With r²SCAN0, we obtain for KZn7Pd7AuF48 (R3) a formation energy of -1.9 eV per atom.